Simulation summary

r²SCAN predicts that a tantalum-for-scandium substitution in Y₂ScAg [P4/mmm] (1 in every 8 substituted) has a substitutional energy of 0.70 eV.
r²SCAN predicts that a lithium-for-ruthenium substitution in L12 NbRu₃ (1 in every 24 substituted) has a substitutional energy of 0.87 eV.
LDA predicts that an indium-for-copper substitution in chalcopyrite CuBS₂ (1 in every 10 substituted) (remark: doubtful: it includes the strain energy of another functional's geometry) has a substitutional energy of 3.48 eV.
HSE06 gives Mn substituting for Mo in TaMoSi [P-62m] (1 in 9) (remark: doubtful: it includes the strain energy of another functional's geometry) a substitutional energy of 1.78 eV.
PET-OMAD-S (machine-learned potential) predicts that a silver-for-mercury substitution in HgZn₃Te₄ [Pmn2₁] (1 in every 4 substituted) has a substitutional energy of 0.45 eV.
r2SCAN+rVV10 predicts that a niobium-for-cobalt substitution in D019 MoCo₃ [P6₃/mmc] (1 in every 18 substituted) (remark: doubtful: it includes the strain energy of another functional's geometry) has a substitutional energy of 0.88 eV.
r²SCAN gives N substituting for Te in Bi2O2Te [I4/mmm] (1 in 5) (remark: doubtful: it includes the strain energy of another functional's geometry) a substitutional energy of 5.49 eV.
MACE-MPA-0 (machine-learned potential) predicts that Ag substituting for Co in Co2HfSi2 [I4/mmm] (1 in 10) has a substitutional energy of 2.33 eV.
r2SCAN+SOC predicts that Cs substituting for K in KAuBr6 [P-1] (1 in 4) (remark: doubtful: it includes the strain energy of another functional's geometry) has a substitutional energy of -0.26 eV.
MS-PBEl predicts that a chlorine-for-sulfur substitution in Li₄SSe [P4/mmm] (1 in every 4 substituted) has a substitutional energy of 1.88 eV.
r2SCAN+SOC gives a lead-for-platinum substitution in Pt₂Al₃ [P3̄m1] (1 in every 18 substituted) (remark: doubtful: it includes the strain energy of another functional's geometry) a substitutional energy of 4.74 eV.
MACE-MPA-0 (machine-learned potential) predicts that a niobium-for-titanium substitution in TiAl₃ [C2/m] (1 in every 9 substituted) has a substitutional energy of 0.14 eV.
HSE06+D3(BJ) predicts that Sn substituting for Bi (site 2 of 2) in Bi3Se4 [R-3m] (1 in 12) has a substitutional energy of -0.61 eV.
PBEsol gives a cobalt-for-osmium substitution in α-OsP₄ (1 in every 6 substituted) a substitutional energy of 0.32 eV.
PBEsol predicts that a cadmium-for-indium substitution in RuIn₂ [P4/mmm] (1 in every 16 substituted) has a substitutional energy of 0.29 eV.
MS-PBEl gives Cl substituting for C in tetragonal YC2 [I4/mmm] (1 in 16) (remark: doubtful: it includes the strain energy of another functional's geometry) a substitutional energy of 1.51 eV.